Simulation summary

When (100) cleavage of As1 In1 (F-43m, No. 216) (interlayer spacing 1.53 Å at the cut, In termination on one face and As on the other) is calculated with r²SCAN+rVV10 on r²SCAN geometries (remark: not checked against measurements), the peak traction (in rigid separation, estimated at r2SCAN's peak opening) is 20.0 GPa. When the reactant complex of the gas-phase protolysis Al(CH3CH(CH3)O)(CH3)2 + PH3 → Al(CH3CH(CH3)O)(CH3)(PH2) + CH4 (calculated as a singlet) is calculated with ωB97X-D3(BJ), the Al-C distance (bond that the reaction breaks) is 1.96 Å, the Al-C Mayer bond order (bond that the reaction breaks) is 1.08, the H-P distance (bond that the reaction breaks) is 1.41 Å, the H-P Mayer bond order (bond that the reaction breaks) is 0.97, the Al-P distance (bond that the reaction forms) is 2.58 Å and the Al-P Mayer bond order (bond that the reaction forms) is 0.39. We ran HISS on an Al vacancy defect paired with a Ca-on-Al substitution in wurtzite AlN (P6<sub>3</sub>mc, No. 186) (spin state with total moment 2 μB for defect charge -2 and 1 μB for defect charge -3, metastable form of the defect at charge -2) (remark: the pair isn't bound at some charges; such barriers missed their lab check, and real ones can be far lower) and found that its Marcus capture barrier (electron capture at charge -2) is 1.92 eV and its Marcus capture barrier (hole capture at charge -3) is 1.42 eV. We ran HSE06-D3(BJ)//r²SCAN+rVV10 with a ωB97M-V cluster correction on the etch step (*O)2SiF2 + HF(g) + NH3(g) → (*O)SiF3 + *OH + NH3(g) (HF breaking the Si-O back bond, with NH3 as the proton's relay; once the site has reacted with 1 HF) on α-quartz SiO<sub>2</sub>(10-10) surface with 7.6 vicinal Si-OH groups per nm² (simulation cell of 1.31 nm²) (remark: r2SCAN+rVV10 missed its lab check on barriers; a lower path may exist) and found that its transition-state energy (relative to the separated reactants) is -0.47 eV and its reverse barrier (from an intermediate) is 0.14 eV. We ran LDA on r²SCAN+rVV10 geometries on the short-circuited Mo(110)/Pca2_1-ZrO<sub>2</sub>(001)/Mo(110) heterostructure (single-domain ferroelectric 8 cation planes thick, misfit taken up by straining bcc Mo, abrupt interfaces, taking P = 0 for cubic fluorite) (remark: the same calculation in r2SCAN+rVV10 missed its lab check; includes any change in the interface's bonding) and found that its change in the electron barrier on polarization switching (pointing away from the electrode minus toward it) is 0.03 eV. When V migration by the vacancy mechanism in HfB2 (P6/mmm) (on Hf's site, paired with a vacancy of Hf, rich limits set by the pure elements or spontaneous vacancies, ignoring other compounds) is calculated with PBEsol on r²SCAN geometries (remark: the same calculation in r2SCAN missed its lab check; may not be converged with the cell's size; diffusion in real samples may be far faster), the activation energy of diffusion with equilibrium vacancies (Hf-rich) is 10.97 eV and the activation energy of diffusion with equilibrium vacancies (B-rich) is 7.73 eV. We ran HSE06 hybrid DFT on S on N's site with added H near the interface of SiO2 on the polar faces of GaN (3.9 Å inside GaN from interface 1, SiO<sub>2</sub>/GaN on the (0001) Ga face) (remark: one site in one model; not checked against measurements) and found that its passivation reaction energy (negative if exothermic) exchanging atoms with H2 molecules (Fermi level at mid-gap of GaN) is 0.97 eV. When a Zr atom (bonded to 4 N) of intact adsorbed Zr(NEtMe)4 on uncovered (110) face of molybdenum (coverage = 0.65/nm2) is calculated with r²SCAN ΔSCF on r²SCAN+rVV10 geometries (remark: not checked against measurements; less sure for a transition metal in a compound), the core-level Zr 3d5/2 binding-energy shift (relative to Zr bonded to 4 N in gaseous Zr(NEtMe)4, after adding the adsorbate-free surface's work function) is -0.49 eV, the initial-state part of the Zr 3d5/2 shift (relative to Zr bonded to 4 N in gaseous Zr(NEtMe)4, after adding the adsorbate-free surface's work function) is 2.10 eV and the final-state (screening) part of the Zr 3d5/2 shift (relative to Zr bonded to 4 N in gaseous Zr(NEtMe)4, after adding the adsorbate-free surface's work function) is -2.59 eV.